DFT-r2SCAN run on Ru(0001)/bcc Ta(110) CSL heterointerface containing Mn, preferred site, one solute per 0.76 nm², interface cell of 6:5 surface cells, relative rotation 19.5°, strain applied to Ta 0.2% and -1.8% (remark: an idealized interface, with no sites tried inside the Ta) finished: solute-to-nearest-Ru distance for the Mn solute = 2.61 Å, Bader charge of the manganese solute = 0.71 e, Hirshfeld magnetic moment of the manganese solute = 3.19 μ_B, volume of the Voronoi polyhedron around the Mn solute = 13.6 Å³